Calculated properties

LaAlCl<sub>6</sub> (C2, No. 5) by PET-OMAD-S+D3(BJ) (machine-learned potential) (remark: without LO-TO splitting) -> top zone-centre optical mode 363 cm^-1
Pb<sub>2</sub>NaCuS<sub>2</sub>F<sub>2</sub> (P-4m2, No. 115) by SevenNet-0 (machine-learned potential) (remark: without LO-TO splitting) -> top zone-centre optical mode 306 cm^-1
Fr<sub>4</sub>CaP<sub>2</sub> (R-3m, No. 166) by GGA-PBEsol (remark: without LO-TO splitting) -> top zone-centre optical mode 309 cm^-1
Ca2Pd4As3Sb (P-4m2) by GGA-PBEsol (remark: without LO-TO splitting) -> top zone-centre optical mode 243 cm^-1
Hf<sub>5</sub>Au<sub>3</sub> (P4/mmm, No. 123) by r2SCAN meta-GGA (remark: without LO-TO splitting) -> top zone-centre optical mode 163 cm^-1
C<sub>14</sub>H<sub>20</sub>CuF<sub>12</sub>N<sub>2</sub>O<sub>2</sub> (P2/c, No. 13) by SevenNet-l3i5+D3(BJ) (machine-learned potential) (remark: without LO-TO splitting) -> top zone-centre optical mode 3355 cm^-1
In<sub>5</sub>BP<sub>5</sub>Sb (Pmm2, No. 25) by MACE-MPA-0 (machine-learned potential) (remark: without LO-TO splitting) -> top zone-centre optical mode 405 cm^-1
CsRbAgSb (P2<sub>1</sub>/m, No. 11) by MACE-MPA-0 (machine-learned potential) (remark: without LO-TO splitting) -> top zone-centre optical mode 191 cm^-1
GaAl<sub>3</sub>P<sub>3</sub>Sb (R3m, No. 160) by HISS+SOC (remark: without LO-TO splitting) -> top zone-centre optical mode 429 cm^-1
CF<sub>3</sub>I (Cmce, No. 64), 1.5 GPa by r²SCAN+D3(BJ) (remark: without LO-TO splitting) -> top zone-centre optical mode 1176 cm^-1
YCuSi (P4/nmm, No. 129) by r2SCAN meta-GGA (remark: without LO-TO splitting) -> top zone-centre optical mode 312 cm^-1
Ca6SO2F6 (P-31m) by rVV10 (remark: without LO-TO splitting) -> top zone-centre optical mode 392 cm^-1